the aqueous cleavage of the Si-N bond of Si(OH)3-NH2 (a cluster model of silicon nitride) by water (helped by H2PO4⁻), 3 further explicit waters, etchant at 1 mol/L, associative path by LC-ωPBE-D3(BJ)/SMD//B3LYP-D4 (remark: this method missed its lab check) → Gibbs free energy of association of the separated reactants into the reactant complex at 25 °C 7.5 kJ/mol, first transition-state Gibbs energy referenced to infinitely separated reactants (silicon–oxygen bond formation and 2 hydrogen transfers, 25 °C) 17.8 kJ/mol, Gibbs free energy change for forming the intermediate adduct from the separated reactants at 25 °C -13.7 kJ/mol, ΔG of TS2 vs. separated reactants (Si–N cleavage, 25 °C) 6.2 kJ/mol, Gibbs free energy of the product complex relative to the separated reactants at 25 °C -55.9 kJ/mol